Computed values

Compound & Case & Functional & Remark & Result \\
\hline
free-standing (-101) slab of monoclinic (P21/c) HfO2 with 8 cation layers & HF uptake: 3 per 35 Å² per face & r²SCAN+rVV10 & the same calculation in HSE06 missed its lab check; sensitive to the arrangement of H; the k-mesh can miss a band edge & ionisation potential from the bulk valence band maximum averaged over the two faces 8.02 eV \\
a free-standing (112) film of 8 cation layers cut from tetragonal (P42/nmc) ZrO2 & indexed on a 3.6 × 3.6 × 5.2 Å cell, at +1.5% biaxial strain, bare & one-shot HSE06 on r²SCAN+rVV10 orbitals and geometries & not checked against measurements; it may have no barrier to the lower form; only metastable; the k-mesh can miss a band edge & E_vac − E_VBM averaged over both surfaces 7.04 eV; average electron affinity (EA) of the top and bottom surfaces 1.92 eV; computed energy gap (counting any surface states) 5.1 eV \\